Calculated properties

[rev-vdW-DF2] Mg2Ru2Sn [P4/mbm], (100) surface, 6.6 Å film: WF = 4.03 eV
[DFT (PBEsol)] TiRhGe, (11-20) film, about 9 Å thick (on the ordered crystal's own axes): WF = 4.53 eV
[TASK] Ag3ZnIn8(111) [Pm-3m, #221], thickness t = 7.5 Å: WF = 3.80 eV
[DFT (PBEsol)] VInF3(110) [C2/m, #12], thickness t = 11.1 Å: WF = 3.75 eV